Simulation summary

When Zr4C3O [Pm-3m, No. 221] is calculated with HSE (remark: doubtful: the cell and its end members may not have kept one structure), the E_mix (ref. ZrC and ZrO, both Fm-3m) is -137.5 meV per atom.

When Zr2CO [P4/mmm, No. 123] is calculated with HSE (remark: doubtful: the cell and its end members may not have kept one structure), the E_mix (ref. ZrC and ZrO, both Fm-3m) is -154.5 meV per atom.